Computed values

- Sr$_3$SnS$_4$ (space group Pm-3m, cubic): PET-MAD-S 1.6 (machine-learned potential) formation energy per atom -2.0 eV/atom
- La2W (space group I4/mmm): PBEsol bulk modulus K 33 GPa
- Ga3BP4 (space group I-42m), I-42m order: r²SCAN hole effective mass m$_h$* harmonically averaged over directions 0.261 m0, total energy with respect to the P-4m2-ordered phase -54.99 meV per atom
- Co4Ni3Ag (space group P-4m2): PBEsol V/N 11 Å^3/atom
- SnWO5 (space group C2), +3% uniaxial strain along [010]: GW (G₀W₀@HSE06) (remark: doubtful: the k-points may have missed a band edge, or a crossing of bands) calculated electronic band gap 4.5 eV
- Mg4IrPtAl2 (space group P-6m2), +2% biaxial strain in the (0001) plane, other dimensions held: SCAN+rVV10 electronic density of states near the Fermi level (within about 0.2 eV) 0.470 states/eV per atom, average in-plane stress (tensile positive) 5.345 GPa
- BaYCuS$_3$ (space group Cmcm, orthorhombic): MACE-MPA-0 (machine-learned potential) V/N 23 Å^3/atom
- Al$_3$NiS$_6$ (space group R-3, rhombohedral): PBEsol formation energy per atom -0.8 eV/atom